DFT results

the reaction AlBr* → Al* + Br* on Al/Sc-terminated Al3Sc(111); r²SCAN+rVV10//rev-vdW-DF2 (remark: the same calculation in rev-vdW-DF2 missed its lab check); activation barrier relative to the adsorbed reactant: 0.32 eV; transition-state energy relative to the gas-phase reactant: -2.23 eV
the aqueous cleavage of the Si-O bond of Si(OSiH3)2(CH3)-OSiH3 (a cluster model of a low-k organosilicate) by acetic acid, 3 further explicit waters, etchant at 1 mol/L, direct path with no adduct; ωB97M-V/SMD//B3LYP-D4 (remark: this method missed its lab check); ΔE‡_elec(gas) contribution to ΔG‡ (25 °C): 69.6 kJ/mol; continuum solvation contribution to the Gibbs energy of activation at 25 °C: -35.0 kJ/mol; ZPE part of the Gibbs barrier (25 °C): -0.8 kJ/mol; thermal enthalpy correction to ΔG‡ (excluding ZPE) at 25 °C: -4.0 kJ/mol; contribution of the entropy of activation to ΔG‡ at 25 °C (−TΔS‡): 65.3 kJ/mol
MoOBr4–MoSi2(110) adsorption system (tetragonal substrate, molybdenum/silicon surface termination); r²SCAN+rVV10//rev-vdW-DF2 (remark: the same calculation in rev-vdW-DF2 missed its lab check); adsorbate binding energy (negative = attractive): -5.79 eV; E_f (vs. Mo(s), HBr(g), H2O(g), H2(g)): -6.75 eV
SrTiO3 [Pm-3m], cubic perovskite structure, in shear on (110) along [1-10], other stresses relaxed; HSE06 on r²SCAN geometries (remark: the same calculation in r2SCAN missed its lab check; in r2SCAN the structure is unstable, or nearly so, even before it's strained; earlier instabilities weren't tested); estimated ideal shear strength (ISS) at the peak strain from r2SCAN: 22.8 GPa
TiO2:Al (rutile, 2 Al_Ti + 1 V_O in 16 f.u.), lowest arrangement found, (101) film strained 50% of the way to the lattice of RuO2, space group P1, the ideal rutile cell's axes; DFT (LDA) (remark: not checked against measurements; the rutile cell can't hold a distortion that may lower it; for one orientation of the dopants; undoped rutile TiO2 comes out much too soft; includes local shifts around the defects); mean polar displacement Δ_Ti along a: 0.034 Å; site-averaged Ti polar displacement δb: 0.033 Å; average polar displacement of Ti along c: 0.000 Å
Mo(NH2)Cl2* → Mo(HCl)(NH)Cl* on the Mo/N-terminated β-Mo2N(001) surface; harmonic transition-state theory on RPBE//rev-vdW-DF2 (remark: only an estimate, as no saddle converged); log10(k1/s⁻¹), forward step, T = 200 °C: -7.9; log10(k1/s⁻¹), forward step, T = 300 °C: -4.0; log10(k1/s⁻¹), forward step, T = 400 °C: -1.3; log10 kr (s⁻¹) for the reverse reaction at 300 °C: 7.0
polar orthorhombic (Pca21) HfO2 with Al on 12.5% of the cation sites and compensating vacancies on 3.12% of the O sites, with the dopants filling adjacent cation planes in turn, normal to the polar phase's b axis, stress-free, Hf28Al4O62 cell; HSE06 on r²SCAN+rVV10 geometries (remark: not checked against measurements); theoretical band gap (counting any defect levels): 5.63 eV
tellurantimony (diantimony tritelluride), Ru on the Sb site (RuSb); DFT-HSE06 (remark: this method missed its lab check); q_max (stable charge states): 0.00 e; lowest stable defect charge state: -1 e
gaseous GaMe2(OiPr), name: isopropoxodimethylgallium; ωB97M-V//ωB97X-D3(BJ) (remark: not checked against measurements); vertical ionisation energy (VIE): 9.46 eV; adiabatic ionization energy (AIE): 8.60 eV; adiabatic EA: 0.01 eV; vertical detachment energy of the anion: 0.96 eV
gaseous In(OAc)3; PBE0-D3(BJ); molecular dipole: 0.15 D; energy of the highest occupied molecular orbital: -8.39 eV; theoretical HOMO-LUMO separation: 7.66 eV; ZPVE: 405.4 kJ/mol; S⦵(298 K): 553 J/(mol K); harmonic ν̃ of the most intense IR band: 1519 cm^-1
amorphous InGaZnO4 cooled from the melt at 3 K/ps, O atom (bonded to 1 In, 1 Ga and 1 Zn at 1.83 to 2.10 Å) (the lower in coupling of 2 such), defect-free, quenched sample 1; LAK on r²SCAN geometries (remark: such values missed their lab check; a learned potential made the glass); nuclear quadrupole coupling constant C_Q of ¹⁷O: 4.29 MHz
4H-carborundum, F on the C site (FC), 4H polytype, hexagonal (h) C site, charge +1, F relaxed off the site; DFT-PBEsol (remark: from a small supercell, whose images affect the defect strongly; rough, as an atom is too loosely held to be harmonic); on-site force constant of F along the softest direction: 1.6 eV/Å²; intermediate principal value of the onsite force-constant tensor Φii of the fluorine atom: 5.8 eV/Å²; largest eigenvalue of the on-site force-constant matrix of F: 9.7 eV/Å²